Calculated properties

With DFT (r2SCAN), we obtain for a thin (110)-oriented layer of Nb3Au2 (≈10 Å thick, Nb → V substitution at the outermost Nb sites) a near-Fermi-level density of states (DOS, window half-width ≈ 0.2 eV) of 0.738 states/eV per atom. With DFT (r2SCAN), we obtain for the (111) surface of Pd (Fm-3m) (13.4 Å film) a near-Fermi-level density of states (DOS, window half-width ≈ 0.2 eV) of 2.211 states/eV per atom. With hybrid DFT (HSE06), we obtain for the (100) surface of SrPdAl3 (I4mm) (6.5 Å film) (remark: doubtful) a near-Fermi-level density of states (DOS, window half-width ≈ 0.2 eV) of 0.376 states/eV per atom. Calculations on the trigonal Ca2Pd6Sn(0001) surface (P-3m1, no. 164) (11.9 Å thick film) with DFT (r2SCAN) yield a near-Fermi-level density of states (DOS, window half-width ≈ 0.2 eV) of 0.253 states/eV per atom. Calculations on the tetragonal Y5RhAu4(1 1 0) surface (P4/mmm, no. 123) (10.0 Å thick film) with hybrid DFT (HSE06) (remark: doubtful) yield a near-Fermi-level density of states (DOS, window half-width ≈ 0.2 eV) of 0.597 states/eV per atom. Calculations on rhombohedral Ba2CaAu (R3m, no. 160) with hybrid DFT (HSE06) yield a near-Fermi-level density of states (DOS, window half-width ≈ 0.2 eV) of 1.050 states/eV per atom and an average electron speed at the Fermi level of 2.595 10⁵ m/s. With DFT (r2SCAN), we obtain for the (110) surface of Ru2PtNiAl4 (P4mm) (4.3 Å film) a near-Fermi-level density of states (DOS, window half-width ≈ 0.2 eV) of 0.685 states/eV per atom. Calculations on BaCuSn3 (I4mm) with DFT (PBEsol) yield a near-Fermi-level density of states (DOS, window half-width ≈ 0.2 eV) of 0.273 states/eV per atom.